Relaxed structures from a DFT study of Al(dmap)Cl2 adsorbed on Al-terminated NiAl(100)

They can include metastable forms and reference structures, such as a clean host or a free molecule. Learned potentials proposed many of the starting structures, and made any amorphous part.

A slab (Al73C5Cl2H12NNi54O), relaxed in rev-vdW-DF2 with the first 72 atoms held:
148
Lattice="12.2214 0 0 0 12.2214 0 0 0 27.5" pbc="T T F"
Al 2.037 0 6
Al 6.111 0 6
Al 10.184 0 6
Al 0 2.037 6
Al 4.074 2.037 6
Al 8.148 2.037 6
Al 2.037 4.074 6
Al 6.111 4.074 6
Al 10.184 4.074 6
Al 0 6.111 6
Al 4.074 6.111 6
Al 8.148 6.111 6
Al 2.037 8.148 6
Al 6.111 8.148 6
Al 10.184 8.148 6
Al 0 10.184 6
Al 4.074 10.184 6
Al 8.148 10.184 6
Ni 0 0 7.44
Ni 4.074 0 7.44
Ni 8.148 0 7.44
Ni 2.037 2.037 7.44
Ni 6.111 2.037 7.44
Ni 10.184 2.037 7.44
Ni 0 4.074 7.44
Ni 4.074 4.074 7.44
Ni 8.148 4.074 7.44
Ni 2.037 6.111 7.44
Ni 6.111 6.111 7.44
Ni 10.184 6.111 7.44
Ni 0 8.148 7.44
Ni 4.074 8.148 7.44
Ni 8.148 8.148 7.44
Ni 2.037 10.184 7.44
Ni 6.111 10.184 7.44
Ni 10.184 10.184 7.44
Al 2.037 0 8.881
Al 6.111 0 8.881
Al 10.184 0 8.881
Al 0 2.037 8.881
Al 4.074 2.037 8.881
Al 8.148 2.037 8.881
Al 2.037 4.074 8.881
Al 6.111 4.074 8.881
Al 10.184 4.074 8.881
Al 0 6.111 8.881
Al 4.074 6.111 8.881
Al 8.148 6.111 8.881
Al 2.037 8.148 8.881
Al 6.111 8.148 8.881
Al 10.184 8.148 8.881
Al 0 10.184 8.881
Al 4.074 10.184 8.881
Al 8.148 10.184 8.881
Ni 0 0 10.321
Ni 4.074 0 10.321
Ni 8.148 0 10.321
Ni 2.037 2.037 10.321
Ni 6.111 2.037 10.321
Ni 10.184 2.037 10.321
Ni 0 4.074 10.321
Ni 4.074 4.074 10.321
Ni 8.148 4.074 10.321
Ni 2.037 6.111 10.321
Ni 6.111 6.111 10.321
Ni 10.184 6.111 10.321
Ni 0 8.148 10.321
Ni 4.074 8.148 10.321
Ni 8.148 8.148 10.321
Ni 2.037 10.184 10.321
Ni 6.111 10.184 10.321
Ni 10.184 10.184 10.321
Al 6.114 -0.001 11.749
Al 4.075 2.035 11.75
Al 8.13 2.04 11.751
Al 12.219 2.035 11.767
Al 2.034 4.088 11.77
Al 6.104 4.073 11.755
Al 10.176 4.083 11.754
Al 0.011 6.13 11.78
Al 4.065 6.117 11.787
Al 8.151 6.11 11.769
Al 2.039 8.149 11.806
Al 6.1 8.148 11.781
Al 10.21 8.152 11.813
Al 0.011 10.186 11.802
Al 4.065 10.168 11.788
Al 8.159 10.183 11.771
Al 2.031 12.202 11.775
Al 10.195 12.206 11.774
Ni 4.117 0.018 13.157
Ni 8.12 0.015 13.175
Ni 2.035 2.037 13.196
Ni 10.153 2.036 13.155
Ni 4.087 4.032 13.191
Ni 8.096 4.051 13.216
Ni 12.209 4.077 13.243
Ni 6.129 6.105 13.221
Ni 10.201 6.113 13.238
Ni 8.139 8.154 13.223
Ni 6.138 10.191 13.24
Ni 0.003 0.046 13.325
Ni 6.1 2.042 13.265
Ni 2.024 6.117 13.336
Ni 4.09 8.136 13.341
Ni 10.212 10.168 13.269
Ni 0.032 8.191 13.422
Ni 2.013 10.151 13.353
Al 2.12 0.031 14.573
Al 6.116 0.001 14.624
Al 10.11 0.051 14.609
Al 4.061 2.02 14.629
Al 8.147 2.024 14.624
Al 12.184 2.082 14.629
Al 2.066 4.033 14.598
Al 10.121 4.039 14.558
Al 6.094 4.077 14.632
Al 4.109 6.04 14.612
Al 12.188 6.047 14.619
Al 8.156 6.09 14.622
Al 4.108 10.241 14.61
Al 8.173 10.218 14.634
Al 2.096 8.13 14.697
Al 6.146 8.143 14.653
Al 10.088 8.116 14.733
Al 12.193 10.319 14.696
O 12.082 10.062 16.544
Al 11.749 8.202 16.679
Cl 11.95 5.763 16.954
H 0.51 0.512 17.09
Cl 1.948 8.082 17.056
H 10.79 11.302 17.577
C 11.804 10.872 17.705
H 9.4 9.53 17.855
H 1.617 11.586 17.904
C 0.592 11.989 17.895
H 9.227 7.838 18.36
N 11.179 8.629 18.617
C 9.698 8.796 18.615
H 0.402 0.287 18.848
C 11.852 9.927 18.906
H 0.683 9.699 19.134
H 11.033 6.691 19.452
H 0.419 7.452 19.601
C 11.559 7.632 19.647
H 9.363 9.128 19.612
H 11.392 10.399 19.792
H 11.287 8.005 20.648

A slab (Al73C5Cl2H12NNi54O), relaxed in rev-vdW-DF2 with the first 72 atoms held:
148
Lattice="12.2214 0 0 0 12.2214 0 0 0 27.5" pbc="T T F"
Al 2.037 0 6
Al 6.111 0 6
Al 10.184 0 6
Al 0 2.037 6
Al 4.074 2.037 6
Al 8.148 2.037 6
Al 2.037 4.074 6
Al 6.111 4.074 6
Al 10.184 4.074 6
Al 0 6.111 6
Al 4.074 6.111 6
Al 8.148 6.111 6
Al 2.037 8.148 6
Al 6.111 8.148 6
Al 10.184 8.148 6
Al 0 10.184 6
Al 4.074 10.184 6
Al 8.148 10.184 6
Ni 0 0 7.44
Ni 4.074 0 7.44
Ni 8.148 0 7.44
Ni 2.037 2.037 7.44
Ni 6.111 2.037 7.44
Ni 10.184 2.037 7.44
Ni 0 4.074 7.44
Ni 4.074 4.074 7.44
Ni 8.148 4.074 7.44
Ni 2.037 6.111 7.44
Ni 6.111 6.111 7.44
Ni 10.184 6.111 7.44
Ni 0 8.148 7.44
Ni 4.074 8.148 7.44
Ni 8.148 8.148 7.44
Ni 2.037 10.184 7.44
Ni 6.111 10.184 7.44
Ni 10.184 10.184 7.44
Al 2.037 0 8.881
Al 6.111 0 8.881
Al 10.184 0 8.881
Al 0 2.037 8.881
Al 4.074 2.037 8.881
Al 8.148 2.037 8.881
Al 2.037 4.074 8.881
Al 6.111 4.074 8.881
Al 10.184 4.074 8.881
Al 0 6.111 8.881
Al 4.074 6.111 8.881
Al 8.148 6.111 8.881
Al 2.037 8.148 8.881
Al 6.111 8.148 8.881
Al 10.184 8.148 8.881
Al 0 10.184 8.881
Al 4.074 10.184 8.881
Al 8.148 10.184 8.881
Ni 0 0 10.321
Ni 4.074 0 10.321
Ni 8.148 0 10.321
Ni 2.037 2.037 10.321
Ni 6.111 2.037 10.321
Ni 10.184 2.037 10.321
Ni 0 4.074 10.321
Ni 4.074 4.074 10.321
Ni 8.148 4.074 10.321
Ni 2.037 6.111 10.321
Ni 6.111 6.111 10.321
Ni 10.184 6.111 10.321
Ni 0 8.148 10.321
Ni 4.074 8.148 10.321
Ni 8.148 8.148 10.321
Ni 2.037 10.184 10.321
Ni 6.111 10.184 10.321
Ni 10.184 10.184 10.321
Al 10.185 0.004 11.749
Al 0.001 2.048 11.771
Al 4.075 2.04 11.769
Al 8.144 2.019 11.751
Al 2.032 4.099 11.813
Al 6.101 4.065 11.754
Al 10.2 4.084 11.774
Al -0.001 6.122 11.802
Al 4.055 6.122 11.78
Al 8.149 6.109 11.767
Al 6.097 8.145 11.77
Al 10.204 8.142 11.774
Al 2.036 8.15 11.806
Al 0.017 10.176 11.788
Al 4.067 10.176 11.786
Al 8.149 10.186 11.75
Al 2.036 12.211 11.781
Al 6.111 12.214 11.755
Ni 4.079 0.018 13.221
Ni 12.214 0.028 13.24
Ni 2.03 2.028 13.223
Ni 6.133 1.985 13.216
Ni 10.169 2.01 13.175
Ni 8.149 4.043 13.154
Ni 4.072 4.09 13.237
Ni 6.108 6.098 13.243
Ni 8.148 8.145 13.196
Ni 6.153 10.198 13.191
Ni 10.167 10.228 13.157
Ni 0.017 4.101 13.268
Ni 10.138 6.114 13.324
Ni 4.068 8.134 13.336
Ni 2.049 10.201 13.34
Ni 8.143 12.211 13.264
Ni 1.994 6.143 13.421
Ni 0.034 8.123 13.352
Al 10.183 0.006 14.624
Al 4.094 2.045 14.622
Al 8.16 2.036 14.624
Al 12.188 2.063 14.634
Al 6.145 4.01 14.558
Al 10.133 4 14.609
Al 4.138 6.077 14.619
Al 8.103 6.073 14.63
Al 6.152 8.177 14.598
Al 10.154 8.231 14.571
Al 4.145 10.22 14.612
Al 8.165 10.172 14.629
Al 12.165 10.219 14.61
Al 6.107 12.205 14.632
Al 2.041 0.035 14.653
Al 2.068 3.977 14.732
Al 12.088 6.083 14.695
Al 2.055 8.207 14.697
O 0.122 5.972 16.543
Al 1.982 5.638 16.679
Cl 4.42 5.838 16.955
H 9.678 6.645 17.09
Cl 2.104 8.059 17.056
H 11.094 4.693 17.581
C 11.533 5.704 17.705
H 0.639 3.295 17.851
C 10.425 6.724 17.893
H 10.836 7.745 17.898
H 2.33 3.11 18.356
C 1.375 3.587 18.612
N 1.551 5.067 18.616
H 9.905 6.542 18.848
C 0.258 5.748 18.906
H 0.492 6.799 19.133
H 3.489 4.909 19.449
H 1.039 3.253 19.609
C 2.551 5.44 19.646
H 2.737 6.52 19.602
H 12.004 5.292 19.792
H 2.176 5.167 20.647

A slab (Al73C5Cl2H12NNi54O), relaxed in rev-vdW-DF2 with the first 72 atoms held:
148
Lattice="12.2214 0 0 0 12.2214 0 0 0 27.5" pbc="T T F"
Al 2.037 0 6
Al 6.111 0 6
Al 10.184 0 6
Al 0 2.037 6
Al 4.074 2.037 6
Al 8.148 2.037 6
Al 2.037 4.074 6
Al 6.111 4.074 6
Al 10.184 4.074 6
Al 0 6.111 6
Al 4.074 6.111 6
Al 8.148 6.111 6
Al 2.037 8.148 6
Al 6.111 8.148 6
Al 10.184 8.148 6
Al 0 10.184 6
Al 4.074 10.184 6
Al 8.148 10.184 6
Ni 0 0 7.44
Ni 4.074 0 7.44
Ni 8.148 0 7.44
Ni 2.037 2.037 7.44
Ni 6.111 2.037 7.44
Ni 10.184 2.037 7.44
Ni 0 4.074 7.44
Ni 4.074 4.074 7.44
Ni 8.148 4.074 7.44
Ni 2.037 6.111 7.44
Ni 6.111 6.111 7.44
Ni 10.184 6.111 7.44
Ni 0 8.148 7.44
Ni 4.074 8.148 7.44
Ni 8.148 8.148 7.44
Ni 2.037 10.184 7.44
Ni 6.111 10.184 7.44
Ni 10.184 10.184 7.44
Al 2.037 0 8.881
Al 6.111 0 8.881
Al 10.184 0 8.881
Al 0 2.037 8.881
Al 4.074 2.037 8.881
Al 8.148 2.037 8.881
Al 2.037 4.074 8.881
Al 6.111 4.074 8.881
Al 10.184 4.074 8.881
Al 0 6.111 8.881
Al 4.074 6.111 8.881
Al 8.148 6.111 8.881
Al 2.037 8.148 8.881
Al 6.111 8.148 8.881
Al 10.184 8.148 8.881
Al 0 10.184 8.881
Al 4.074 10.184 8.881
Al 8.148 10.184 8.881
Ni 0 0 10.321
Ni 4.074 0 10.321
Ni 8.148 0 10.321
Ni 2.037 2.037 10.321
Ni 6.111 2.037 10.321
Ni 10.184 2.037 10.321
Ni 0 4.074 10.321
Ni 4.074 4.074 10.321
Ni 8.148 4.074 10.321
Ni 2.037 6.111 10.321
Ni 6.111 6.111 10.321
Ni 10.184 6.111 10.321
Ni 0 8.148 10.321
Ni 4.074 8.148 10.321
Ni 8.148 8.148 10.321
Ni 2.037 10.184 10.321
Ni 6.111 10.184 10.321
Ni 10.184 10.184 10.321
Al 6.106 4.074 11.749
Al 10.173 -0.001 11.791
Al 4.077 2.037 11.751
Al 8.153 2.021 11.775
Al 12.215 2.025 11.768
Al 2.05 4.077 11.754
Al 10.187 4.077 11.768
Al 0.004 6.118 11.761
Al 4.079 6.11 11.754
Al 8.152 6.129 11.772
Al 2.033 8.145 11.769
Al 6.121 8.156 11.785
Al 10.176 8.158 11.786
Al 4.084 10.187 11.779
Al 8.144 10.184 11.803
Al 12.198 10.182 11.811
Al 2.029 12.219 11.769
Al 6.115 12.21 11.786
Ni 4.043 0.005 13.248
Ni 2.073 2.048 13.168
Ni 6.082 2.063 13.173
Ni 0.018 4.071 13.171
Ni 8.146 4.08 13.178
Ni 2.082 6.089 13.213
Ni 6.095 6.075 13.191
Ni 4.059 8.144 13.217
Ni 12.209 8.144 13.248
Ni 2.048 10.188 13.217
Ni 12.199 12.202 13.248
Ni 10.189 2.084 13.301
Ni 4.082 4.079 13.266
Ni 10.193 6.099 13.276
Ni 8.168 8.156 13.341
Ni 6.089 10.181 13.335
Ni 8.16 12.203 13.332
Ni 10.153 10.213 13.406
Al 2.006 0.029 14.641
Al 6.08 0.063 14.606
Al 10.205 0.124 14.649
Al 4.068 2.04 14.624
Al 0.082 2.075 14.588
Al 8.086 2.082 14.595
Al 2.037 4.06 14.622
Al 6.127 4.066 14.627
Al 0.064 6.072 14.572
Al 4.086 6.117 14.627
Al 8.111 6.07 14.603
Al 2.034 8.126 14.623
Al 6.077 8.086 14.607
Al 10.222 8.084 14.636
Al 10.199 4.092 14.655
Al 0.1 10.157 14.728
Al 4.038 10.178 14.656
Al 8.088 10.179 14.682
O 10.331 12.118 16.488
Al 10.657 10.267 16.67
Cl 10.45 7.862 17.005
Cl 8.23 10.161 17.025
H 11.274 1.611 17.153
C 10.704 0.756 17.578
H 8.947 1.998 17.594
H 0.452 12.2 17.884
H 1.054 10.043 18.007
C 9.473 1.312 18.277
C 11.71 12.178 18.419
H 8.76 0.527 18.563
N 11.343 10.729 18.555
C 0.355 9.945 18.849
H 0.09 8.888 18.967
H 9.767 1.884 19.171
H 11.853 0.401 19.419
H 9.451 11.076 19.469
C 10.363 10.501 19.648
H 10.106 9.434 19.678
H 0.822 10.319 19.775
H 10.805 10.8 20.613

A slab (Al73C5Cl2H12NNi54O), relaxed in rev-vdW-DF2 with the first 72 atoms held:
148
Lattice="12.2214 0 0 0 12.2214 0 0 0 27.5" pbc="T T F"
Al 2.037 0 6
Al 6.111 0 6
Al 10.184 0 6
Al 0 2.037 6
Al 4.074 2.037 6
Al 8.148 2.037 6
Al 2.037 4.074 6
Al 6.111 4.074 6
Al 10.184 4.074 6
Al 0 6.111 6
Al 4.074 6.111 6
Al 8.148 6.111 6
Al 2.037 8.148 6
Al 6.111 8.148 6
Al 10.184 8.148 6
Al 0 10.184 6
Al 4.074 10.184 6
Al 8.148 10.184 6
Ni 0 0 7.44
Ni 4.074 0 7.44
Ni 8.148 0 7.44
Ni 2.037 2.037 7.44
Ni 6.111 2.037 7.44
Ni 10.184 2.037 7.44
Ni 0 4.074 7.44
Ni 4.074 4.074 7.44
Ni 8.148 4.074 7.44
Ni 2.037 6.111 7.44
Ni 6.111 6.111 7.44
Ni 10.184 6.111 7.44
Ni 0 8.148 7.44
Ni 4.074 8.148 7.44
Ni 8.148 8.148 7.44
Ni 2.037 10.184 7.44
Ni 6.111 10.184 7.44
Ni 10.184 10.184 7.44
Al 2.037 0 8.881
Al 6.111 0 8.881
Al 10.184 0 8.881
Al 0 2.037 8.881
Al 4.074 2.037 8.881
Al 8.148 2.037 8.881
Al 2.037 4.074 8.881
Al 6.111 4.074 8.881
Al 10.184 4.074 8.881
Al 0 6.111 8.881
Al 4.074 6.111 8.881
Al 8.148 6.111 8.881
Al 2.037 8.148 8.881
Al 6.111 8.148 8.881
Al 10.184 8.148 8.881
Al 0 10.184 8.881
Al 4.074 10.184 8.881
Al 8.148 10.184 8.881
Ni 0 0 10.321
Ni 4.074 0 10.321
Ni 8.148 0 10.321
Ni 2.037 2.037 10.321
Ni 6.111 2.037 10.321
Ni 10.184 2.037 10.321
Ni 0 4.074 10.321
Ni 4.074 4.074 10.321
Ni 8.148 4.074 10.321
Ni 2.037 6.111 10.321
Ni 6.111 6.111 10.321
Ni 10.184 6.111 10.321
Ni 0 8.148 10.321
Ni 4.074 8.148 10.321
Ni 8.148 8.148 10.321
Ni 2.037 10.184 10.321
Ni 6.111 10.184 10.321
Ni 10.184 10.184 10.321
Al 0.001 2.044 11.747
Al 2.039 4.069 11.748
Al 6.104 -0.001 11.805
Al 10.167 0.001 11.768
Al 4.088 2.028 11.785
Al 8.142 2.028 11.785
Al 6.111 4.064 11.78
Al 10.187 4.07 11.754
Al -0.001 6.099 11.754
Al 4.08 6.125 11.772
Al 8.152 6.114 11.769
Al 10.179 8.141 11.758
Al 2.052 8.157 11.771
Al 6.108 8.171 11.814
Al 0.001 10.182 11.767
Al 4.069 10.195 11.805
Al 8.124 10.193 11.779
Al 2.055 12.209 11.783
Ni 12.217 0.012 13.174
Ni 2.016 2.063 13.164
Ni 10.229 2.061 13.198
Ni 4.069 4.103 13.241
Ni 8.158 4.09 13.218
Ni 2.029 6.066 13.16
Ni 6.115 6.1 13.224
Ni 10.213 6.068 13.21
Ni 0.004 8.127 13.183
Ni 8.147 8.159 13.244
Ni 10.167 10.179 13.236
Ni 6.118 2.052 13.329
Ni 12.219 4.066 13.265
Ni 4.103 8.186 13.277
Ni 1.985 10.177 13.343
Ni 8.135 12.203 13.327
Ni 6.054 10.205 13.43
Ni 4.09 12.199 13.351
Al 10.219 0.036 14.593
Al 1.988 0.071 14.613
Al 0.017 2.023 14.632
Al 4.015 2.07 14.604
Al 8.213 2.069 14.604
Al 2.038 4.075 14.622
Al 10.183 4.068 14.632
Al 0.019 6.109 14.629
Al 4.049 6.133 14.636
Al 8.18 6.113 14.626
Al 2.009 8.051 14.573
Al 10.217 8.09 14.567
Al 8.204 10.152 14.618
Al 12.159 10.182 14.614
Al 6.119 0.056 14.679
Al 6.12 4.102 14.651
Al 6.145 8.037 14.743
Al 3.929 10.174 14.723
O 4.202 9.982 16.569
Al 6.07 9.694 16.68
Cl 8.487 9.944 16.974
Cl 6.141 12.146 17.013
H 1.575 10.666 17.222
H 1.801 8.909 17.432
C 2.067 9.899 17.836
C 3.568 10.102 17.859
H 6.088 7.142 18.144
H 3.795 11.115 18.244
H 3.984 8.049 18.286
C 4.245 9.031 18.713
N 5.734 9.171 18.653
C 6.381 7.858 18.924
H 7.471 7.983 18.895
H 1.672 9.979 18.861
H 7.274 10.34 19.517
H 5.667 11.108 19.531
C 6.201 10.16 19.659
H 3.907 9.065 19.763
H 6.075 7.488 19.916
H 6.02 9.768 20.673
